Computed values

* orthorhombic BiLiK2 (Cmcm): MACE-MPA-0 (machine-learned potential) Debye temperature (elastic) 141.3 K
* CdMg4O5 (I-4m2): MACE-MPA-0 (machine-learned potential) B0 104 GPa